Calculated properties

compound & symmetry & case & theory & result \\
\hline
FeCsO$_2$ & Pbca & temperature: 300 & PET-OMat, anharmonic (SCPH), on a structure that the potential relaxed and DFT didn't & lowest static frequency in the superlattice at 300 K by SCPH in a learned potential 6 cm⁻¹; static frequency of the softest mode that doubles the cell at 300 K by SCPH in a learned potential 6 cm⁻¹; anharmonicity σ, with zero-point motion, at 300 K by SCPH in a learned potential 0.28; vibrational free energy at 300 K by SCPH in a learned potential -6.1 meV per atom; anharmonicity σ, without zero-point motion, at 300 K by SCPH in a learned potential 0.28 \\
Cd$_5$Cu$_2$Cs$_4$S$_8$ & C2 & temperature: 300 & PET-MAD, anharmonic (SCPH), on a structure that the potential relaxed and DFT didn't & lowest static frequency in the superlattice at 300 K by SCPH in a learned potential 18 cm⁻¹; static frequency of the softest mode that doubles the cell at 300 K by SCPH in a learned potential 18 cm⁻¹; static frequency of the lowest optical mode at Γ, if it's polar, at 300 K by SCPH in a learned potential 27 cm⁻¹; anharmonicity σ, with zero-point motion, at 300 K by SCPH in a learned potential 0.29; vibrational free energy at 300 K by SCPH in a learned potential -49.6 meV per atom; temperature from which it is stable by SCPH in a learned potential 0.0 K \\
Ag2Mg5Cd3Br18 & P321 & temperature: 300 & PET-OMAD, anharmonic (SCPH), on a structure that the potential relaxed and DFT didn't & lowest static frequency in the superlattice at 300 K by SCPH in a learned potential 15 cm⁻¹; static frequency of the softest mode that doubles the cell at 300 K by SCPH in a learned potential 15 cm⁻¹; static frequency of the lowest optical mode at Γ, if it's polar, at 300 K by SCPH in a learned potential 29 cm⁻¹; anharmonicity σ, with zero-point motion, at 300 K by SCPH in a learned potential 0.36; vibrational free energy at 300 K by SCPH in a learned potential -54.7 meV per atom; temperature from which it is stable by SCPH in a learned potential 0.0 K \\
Cu2Mg5Cd3Cl18 & P321 & temperature: 300 & PET-OMAD, anharmonic (SCPH), on a structure that the potential relaxed and DFT didn't & lowest static frequency in the superlattice at 300 K by SCPH in a learned potential -264 cm⁻¹; static frequency of the softest mode that doubles the cell at 300 K by SCPH in a learned potential -257 cm⁻¹; anharmonicity σ, with zero-point motion, at 300 K by SCPH in a learned potential 0.49; anharmonicity σ, without zero-point motion, at 300 K by SCPH in a learned potential 0.49 \\
IrKSe$_2$ & R$\bar{3}$m & temperature: 300 & PET-OMAD, anharmonic (SCPH), on a structure that the potential relaxed and DFT didn't & lowest static frequency in the superlattice at 300 K by SCPH in a learned potential 30 cm⁻¹; static frequency of the softest mode that doubles the cell at 300 K by SCPH in a learned potential 30 cm⁻¹; static frequency of the lowest optical mode at Γ, if it's polar, at 300 K by SCPH in a learned potential 95 cm⁻¹; anharmonicity σ, with zero-point motion, at 300 K by SCPH in a learned potential 0.20; vibrational free energy at 300 K by SCPH in a learned potential -27.9 meV per atom; temperature from which it is stable by SCPH in a learned potential 0.0 K \\